Computed values

Task: estimate the r2SCAN+rVV10 result for Sr3CaSb2 in Immm.
Answer: shear modulus 25.0 GPa, elastic modulus 59.7 GPa, Poisson's coefficient ν 0.19, density ρ 4.23 g/cm3, inverse volume compressibility 31.8 GPa and universal anisotropy 0.19

Q: What does r2SCAN+rVV10 give for LiSH·H2O in No. 12?
A: The shear modulus is 9.0 GPa, the elastic modulus is 23.9 GPa, the Poisson's coefficient ν is 0.33, the density ρ is 1.41 g/cm3, the inverse volume compressibility is 21.8 GPa and the universal anisotropy is 4.0.

Task: estimate the r2SCAN+U result for Ce2SeF4 in R-3m.
Answer: shear modulus 44.5 GPa, elastic modulus 116 GPa, Poisson's coefficient ν 0.31, density ρ 6.29 g/cm3, inverse volume compressibility 99.8 GPa and universal anisotropy 0.58

Task: estimate the r²SCAN result for Ge2In3PtY3 in No. 189.
Answer: shear modulus 37.0 GPa, elastic modulus 96.7 GPa, Poisson's coefficient ν 0.31, density ρ 7.90 g/cm3, inverse volume compressibility 83.8 GPa and universal anisotropy 1.3

Q: What does r²SCAN give for Cu2Pt7Sr3 in No. 166?
A: The shear modulus is 56.7 GPa, the elastic modulus is 150 GPa, the Poisson's coefficient ν is 0.32, the density ρ is 13 g/cm3, the inverse volume compressibility is 138 GPa and the universal anisotropy is 0.16.

Q: What does r²SCAN give for In3AlO6 in R-3?
A: The shear modulus is 78.4 GPa, the elastic modulus is 206 GPa, the Poisson's coefficient ν is 0.31, the density ρ is 6.56 g/cm3, the inverse volume compressibility is 181 GPa and the universal anisotropy is 0.43.

Task: estimate the r²SCAN result for AuLaPdZn in No. 160.
Answer: shear modulus 29.8 GPa, elastic modulus 80.3 GPa, Poisson's coefficient ν 0.35, density ρ 9.84 g/cm3, inverse volume compressibility 86.9 GPa and universal anisotropy 0.12

Task: estimate the r²SCAN result for Ca2La3Pd2 in No. 12.
Answer: shear modulus 16.3 GPa, elastic modulus 41.8 GPa, Poisson's coefficient ν 0.29, density ρ 5.28 g/cm3, inverse volume compressibility 31.5 GPa and universal anisotropy 0.46

Q: What does r²SCAN give for GeS2SiZr2 in No. 115?
A: The shear modulus is 90.2 GPa, the elastic modulus is 220 GPa, the Poisson's coefficient ν is 0.22, the density ρ is 5.51 g/cm3, the inverse volume compressibility is 131 GPa and the universal anisotropy is 0.11.

Task: estimate the r²SCAN result for Ir3PdSn4Sr2 in No. 115.
Answer: shear modulus 16.2 GPa, elastic modulus 46.2 GPa, Poisson's coefficient ν 0.43, density ρ 9.80 g/cm3, inverse volume compressibility 106 GPa and universal anisotropy 1.3

Task: estimate the r2SCAN+rVV10 result for Ba2GaGeP in No. 11.
Answer: shear modulus 16.6 GPa, elastic modulus 42.5 GPa, Poisson's coefficient ν 0.28, density ρ 4.65 g/cm3, inverse volume compressibility 32.0 GPa and universal anisotropy 1.3

Q: What does r²SCAN give for CrTi5 in No. 65?
A: The shear modulus is 39.9 GPa, the elastic modulus is 106 GPa, the Poisson's coefficient ν is 0.33, the density ρ is 4.74 g/cm3, the inverse volume compressibility is 105 GPa and the universal anisotropy is 0.50.